At the DFT-r2SCAN level, SrSiO3 (Pna21) (at 600 K) shows a lattice thermal conductivity κ_L in the a direction of 2.2 W/(m·K), a κ_L along b of 1.2 W/(m·K) and a c-axis lattice thermal conductivity of 2.6 W/(m·K).
At the DFT-r2SCAN level, SrAs2O6 (P-31m) (at 600 K) shows a lattice contribution to the thermal conductivity of 6.4 W/(m·K), a phonon thermal conductivity of the isotopically pure crystal of 6.4 W/(m·K), a lattice thermal conductivity at a grain size of 100 nm of 5.2 W/(m·K), a lattice thermal diffusivity of 2.1 mm²/s, a constant-volume volumetric heat capacity ρc_v of 3.00 MJ/(m³ K) and an anharmonic phonon linewidth as a percentage of phonon frequency (weighted by heat capacity) of 2.2.
According to DFT-r2SCAN, LaAs2P (Pm) (T = 300 K) (remark: metallic, and in good metals electrons carry most of the heat; the lattice part leaves out scattering by electrons, so may be too high) has a lattice thermal conductivity κ_L in the a direction of 4.7 W/(m·K), a κ_L along b of 7.5 W/(m·K) and a c-axis lattice thermal conductivity of 5.0 W/(m·K).
According to r2SCAN+U, Ag3FeV2O8 (C2/c) (T = 300 K) has a lattice contribution to the thermal conductivity of 0.95 W/(m·K), a phonon thermal conductivity of the isotopically pure crystal of 0.95 W/(m·K), a lattice thermal conductivity at a grain size of 100 nm of 0.92 W/(m·K), a lattice thermal diffusivity of 0.37 mm²/s, a constant-volume volumetric heat capacity ρc_v of 2.55 MJ/(m³ K) and an anharmonic phonon linewidth as a percentage of phonon frequency (weighted by heat capacity) of 6.1.
According to r2SCAN+U, Ba3FeRhO6 (R-3c) (T = 600 K) has a lattice contribution to the thermal conductivity of 2.6 W/(m·K), a phonon thermal conductivity of the isotopically pure crystal of 2.6 W/(m·K), a lattice thermal conductivity at a grain size of 100 nm of 2.2 W/(m·K), a lattice thermal diffusivity of 0.99 mm²/s, a constant-volume volumetric heat capacity ρc_v of 2.63 MJ/(m³ K) and an anharmonic phonon linewidth as a percentage of phonon frequency (weighted by heat capacity) of 5.5.
At the r2SCAN+U level, NiAu2GeO4 (P2/m) (T = 300 K) shows a lattice contribution to the thermal conductivity of 19 W/(m·K), a phonon thermal conductivity of the isotopically pure crystal of 20 W/(m·K), a lattice thermal conductivity at a grain size of 100 nm of 11 W/(m·K), a lattice thermal diffusivity of 7.1 mm²/s, a constant-volume volumetric heat capacity ρc_v of 2.73 MJ/(m³ K) and an anharmonic phonon linewidth as a percentage of phonon frequency (weighted by heat capacity) of 1.1.
According to DFT-r2SCAN, LaZn2PN4 (I-42m) (at 600 K) has a lattice thermal conductivity κ_L in the a direction of 4.5 W/(m·K), a κ_L along b of 4.5 W/(m·K) and a c-axis lattice thermal conductivity of 3.2 W/(m·K).
According to DFT-r2SCAN, Mg2InCr3S8 (R-3m) (T = 300 K) has a lattice thermal conductivity κ_L in the a direction of 12 W/(m·K), a κ_L along b of 12 W/(m·K) and a c-axis lattice thermal conductivity of 12 W/(m·K).